Calculations on an In atom (bonded to 6 O; 3.64 Å from the defect) at an O vacancy holding one H (charge -1; as H on metal; the missing O was bonded to 2 In and 1 Zn; nearest metals In at 1.9 Å, Zn at 2.2 Å, In at 2.2 Å, Ga at 3.3 Å and Ga at 3.6 Å) in amorphous InGaZnO4 with HSE06 on r2SCAN geometries (remark: such values missed their lab check, which had only other elements; a learned potential made the glass; it may ionize in a larger cell; metals trap two of the electrons, and in HSE06 such forms are almost never as stable as charge +1; includes a lasting rearrangement of the glass) yield a ¹¹⁵In C_Q of -212 MHz.